| Formula | Space group | Case | Theory | Remark | ∫(ρ↑ − ρ↓) dV over the atom's Voronoi cell [electrons] |
|---|---|---|---|---|---|
| hafnia | Pca2₁ | (Zr_Hf + Oᵢ) complex, charge +1, spin 1/2, about C1 symmetry, nucleus: Hf with 7 O at 2.03 to 2.25 Å, 4.56 Å from the atom with the most spin | PBEsol on HSE06 geometries | this charge is never the stable one; the electron may be partly the host's own | 0.003 |
| 4H-silicon carbide | - | complex formed by a Cl-for-C substitution and a vanadium-for-Si substitution, 4H polytype, charge -1, spin 3/2, on the hexagonal site of C and the hexagonal site of Si, about Cs symmetry, nucleus: Cl with 2 Si at 2.19 to 2.20 Å and 1 V at 2.34 Å, part of the defect, 2.34 Å from the atom with the most spin | PBEsol on HSE06 geometries | - | 0.124 |